CdCu2SiTe4 (Ama2, #40) / TM (remark: doubtful: it includes the strain energy of another functional's geometry) / energy relative to the I-42m order 31.33 meV/atom